Calculated properties

## orthorhombic Ta$_{6}$FeRu (Amm2, No. 38), 1/1 superlattice
PET-OMat-S (machine-learned potential) results
V/N: 16.7 Å³ per atom

## orthorhombic SrYLuH$_{8}$ (Pmmm, No. 47), 1/1 superlattice
SOGGA results
V/N: 13.7 Å³ per atom